DFT results

At the DFT (r2SCAN) level, Cu3VSeS3 (space group R3m, rhombohedral) shows a frequency of the most intense IR-active phonon of 446 cm⁻¹, an infrared intensity IIR of the strongest IR-active phonon of 324 km/mol, a total infrared absorption intensity of 467 km/mol and an ωLO,max of 454 cm⁻¹.

According to DFT (r2SCAN), sodium hydrogen selenate (space group P21/c, monoclinic) has a frequency of the most intense IR-active phonon of 3118 cm⁻¹, an infrared intensity IIR of the strongest IR-active phonon of 1391 km/mol, a total infrared absorption intensity of 3867 km/mol and an ωLO,max of 3169 cm⁻¹.